We ran r²SCAN on the N-N pair (Nᵢ–Nᵢ) in wurtzite aluminium nitride (P6₃mc) (charge -1, C1 symmetry, local vibrational mode: the highest of 3 found about its light atoms, mainly a stretch of N-N) (remark: the defect has a further local mode, which wasn't calculated) and found that its ν_harm is 1264 cm-1 and its harmonic wavenumber ν̃ with both of the defect's nitrogen-14 atoms replaced by nitrogen-15 is 1222 cm-1.
When the band of the O-H stretch of hydrogen-bonded OH bonded to Si (one mode per cell) at the reacting site after the step O-H* + HfCl4 → O-HfCl3* + HCl on β-Si3N4(0001) with 6.0 OH and 6.0 NH per nm² (1.5 nm² cell) is calculated with PBEsol (remark: such values missed their lab check in r2SCAN+rVV10; the product may have lower forms), the ν̃_harm is 3331 cm-1.
When the band of the antisymmetric deformation of CH3 bonded to Ga (mixed with the antisymmetric deformation of CH3 bonded to Si; 4 modes per cell) at the reacting site after the step Ga(CH3)3(g) → Ga(CH3)2* + CH3* (at two bonded surface atoms (bare Si and bare Si)) on H-terminated Si(110) (apart from the reaction site) (cell area 1.3 nm²) is calculated with PBEsol (remark: the product may have lower forms), the intensity-weighted centroid of the harmonic frequencies is 1371 cm-1.
We ran r²SCAN on the O-O pair (O_As–O_As) in cubic aluminium arsenide (charge +2, C2v symmetry, local vibrational mode: the 7th highest of 10 found about its light atoms, in a phonon gap) (remark: its lab check passed, but had no case like this; further local modes may be missing) and found that its ν_harm is 270 cm-1 and its harmonic vibrational wavenumber after ¹⁶O → ¹⁸O substitution of both defect O atoms is 263 cm-1.